According to TASK, an O vacancy with added 2 F near the interface of SiO2 on Si0.75Ge0.25(001) strained to Si (0.3 Å deep in Si0.75Ge0.25, measured from interface 1) (remark: one site in one model; shallow levels aren't counted; includes a wider rearrangement of the stack) has a stable charge state for EF from EV to EC in Si0.75Ge0.25 of 0.00 e.